DFT results

Q: What does r²SCAN ΔSCF on r²SCAN+rVV10 geometries give for a C atom (in C10H25HfN2O; bonded to 3 H and N; C-N 1.44 Å) of the adsorbed product of the step O-Hf(NEtMe)3* + tBuOH → O-Hf(NEtMe)2(OtBu)* + HNEtMe (earlier: Hf(NEtMe)4 binds at O-H and loses NEtMe as HNEtMe) on hydroxylated α-cristobalite SiO₂(101) (single silanols, 4.9 OH/nm²) (coverage 0.61 × 10¹⁴ cm⁻²) (remark: its lab check passed, but had no case like this; the product may have lower forms)?
A: The C 1s XPS binding energy referred to the vacuum level of the surface before adsorption and calibrated to a single measured peak is 290.61 eV.